First-principles data

Ba8ZnGa2 (space group C2/m)
functional: PBEsol
DOS near EF (about ±0.4 eV): 1.018 states/eV per atom